When Zn substituting for In (site 3 of 7) in In7N3P3As (Cm) (1 in 14) is calculated with HSE03, the DOS near EF (about ±0.4 eV) is 0.096 states/eV per atom.